DFT results

BaSn2 (P6/mmm)
functional: OFR2
remark: doubtful
Fermi velocity averaged over the Fermi surface: 5.789 10⁵ m/s

B2 MnPd (Pm-3m)
functional: LDA
remark: not the ground state; doubtful
Fermi velocity averaged over the Fermi surface: 4.649 10⁵ m/s

BaPdAs (P-6m2)
functional: PBEsol
Fermi velocity averaged over the Fermi surface: 4.325 10⁵ m/s
shear modulus (VRH average): 26.18 GPa
VRH-averaged elastic modulus E: 69.59 GPa
elastic constant C11: 122.4 GPa
elastic constant C12: 76.94 GPa
elastic constant C13: 36.23 GPa

Sc2OsNi (P4/mmm)
functional: HSEsol
Fermi velocity averaged over the Fermi surface: 5.864 10⁵ m/s
shear modulus (VRH average): 75.94 GPa
VRH-averaged elastic modulus E: 194.5 GPa
elastic constant C11: 285.2 GPa
elastic constant C12: 85.28 GPa
elastic constant C13: 82.52 GPa

NiZn3 (I4/mmm), on the lattice of NiAu3
functional: r²SCAN
Fermi velocity averaged over the Fermi surface: 7.834 10⁵ m/s
highest spin moment of any atom: 0.000 μ_B

L12 Pt3Ag (Pm-3m)
functional: BLYP
Fermi velocity averaged over the Fermi surface: 3.837 10⁵ m/s

B2 scandium phosphide
functional: rSCAN
remark: doubtful
Fermi velocity averaged over the Fermi surface: 3.365 10⁵ m/s

L12 AgCu3 (Pm-3m)
functional: rev-vdW-DF2
remark: doubtful
Fermi velocity averaged over the Fermi surface: 8.595 10⁵ m/s

tetragonal TiRh
functional: LDA
Fermi velocity averaged over the Fermi surface: 3.578 10⁵ m/s

B11 TiAg, uniaxially strained by +1.6% along [110], zero transverse strain
functional: rev-vdW-DF2
remark: doubtful
Fermi velocity averaged over the Fermi surface: 3.474 10⁵ m/s

W3Al (P4/mmm)
functional: MS2
remark: doubtful
Fermi velocity averaged over the Fermi surface: 3.678 10⁵ m/s

AuBi (P63/mmc)
functional: WC+SOC
remark: doubtful
Fermi velocity averaged over the Fermi surface: 7.597 10⁵ m/s

B19 VPt, under uniaxial strain of +3.6% in the [100] direction
functional: LDA
Fermi velocity averaged over the Fermi surface: 3.015 10⁵ m/s
strain energy per atom: 21.64 meV/atom
stress along the uniaxial loading direction (positive for tension): 13.58 GPa

L12 FePd3, under 2.5 GPa
functional: r²SCAN
remark: doubtful
Fermi velocity averaged over the Fermi surface: 3.770 10⁵ m/s

anti-CdI2-type tantalum hemicarbide, biaxially strained by -4.5% in the (10-10) plane
functional: LDA
remark: doubtful
Fermi velocity averaged over the Fermi surface: 4.078 10⁵ m/s

simple cubic silicon
functional: PBEsol+SOC
remark: doubtful
Fermi velocity averaged over the Fermi surface: 13.06 10⁵ m/s

ZnRhTe (F-43m), biaxially strained by +1.2% in the (110) plane
functional: vdW-DF2
Fermi velocity averaged over the Fermi surface: 5.016 10⁵ m/s
strain energy per atom: 1.070 meV/atom
average in-plane stress (σxx + σyy)/2 (tensile > 0): 0.615 GPa

Sr2CoGe (R3m)
functional: SG4
remark: doubtful
Fermi velocity averaged over the Fermi surface: 2.612 10⁵ m/s

CuZn (Pmmn)
functional: r²SCAN
remark: doubtful
Fermi velocity averaged over the Fermi surface: 11.79 10⁵ m/s

Ni2CuIn (P4/mmm)
functional: MGGAC
remark: doubtful
Fermi velocity averaged over the Fermi surface: 4.244 10⁵ m/s

TaMoW2 (Fm-3m)
functional: r²SCAN
remark: doubtful
Fermi velocity averaged over the Fermi surface: 8.276 10⁵ m/s

L12 PtCu3, biaxially strained by -2% in the (110) plane
functional: vdW-DF
remark: doubtful
Fermi velocity averaged over the Fermi surface: 6.126 10⁵ m/s

TaW2Ru (Fm-3m), on the lattice of TaW2Ag
functional: WC
remark: doubtful
Fermi velocity averaged over the Fermi surface: 3.543 10⁵ m/s

PtNi (Pmmn), under uniaxial strain of +1% in the [001] direction
functional: PBEsol
remark: doubtful
Fermi velocity averaged over the Fermi surface: 2.508 10⁵ m/s